Simulation summary

Ni2MnIrO8 (Cmmm) | r2SCAN+U | C_abs/V of a small sphere in water (400–700 nm) 22 μm²/μm³ | C_abs/V of a small sphere in water (700–1350 nm) 8.7 μm²/μm³
Sr2Ag3InBi4 (P-4m2) | r2SCAN+rVV10 | ΔEf -0.34 eV/atom
Mn2Cr13S20 (P-1) | HSE06 | calculated band gap 1.03 eV
ZrInGa2 (P4/mmm) | r²SCAN | magnitude of the In quadrupole coupling constant 207 MHz | highest nuclear quadrupole resonance frequency of indium 34.5 MHz | principal EFG component Vzz at the Ga site 7.45 ×10²¹ V/m² | EFG asymmetry (Ga) 0.19 | magnitude of the Ga quadrupole coupling constant 30.8 MHz | highest nuclear quadrupole resonance frequency of gallium 15.5 MHz
K3Er3ZrS8 (R-3m) | r2SCAN+rVV10 | dNN(Zr–S) 2.60 angstrom | dNN(Er–S) 2.70 angstrom | dNN(K–S) 3.15 angstrom
ScZn8 (I4/mmm) | r²SCAN | mean Bader atomic volume of scandium 11.4 Å³ | mean Bader atomic volume of zinc 15.5 Å³
Mg2AlSn (P21/m) | r²SCAN | dNN(Al–Sn) 2.76 angstrom | dNN(Mg–Al) 2.80 angstrom | dNN(Mg–Sn) 2.87 angstrom
Sn3O2F2 (Pnma) | r2SCAN+rVV10 | dE_g/dP -256 meV/GPa | calculated volume deformation potential of the band gap aV 3.86 eV | calculated dE_g^dir/d ln V 3.27 eV | bulk modulus (K) 15.1 GPa
ZrPt2Zn2 (P21/m) | r²SCAN | C44 48.4 GPa | C55 44.8 GPa | C66 25.5 GPa | C15 -17.8 GPa | C25 4.4 GPa | C35 2.9 GPa
Ag7Au2Al2 (C2/m) | r²SCAN | ΔEf -0.08 eV/atom
Ca2Cu2AsP (P-6m2) | r²SCAN | ΔEf -0.96 eV/atom
Mn2Pt5Cu (I4/mmm) | r²SCAN | logarithmic derivative of the magnetic moment with respect to volume 0.27 | bulk modulus (K) 214 GPa